Cs2CuMnCl6 [I4/mmm, #139], (100) surface, film thickness 7.2 Å
functional: DFT-PBEsol
largest spin moment on one atom: 3.648 μB